Q: What does r2SCAN+D4 give for La3GeTe2 (space group Immm)?
A: The bulk modulus is 58 GPa.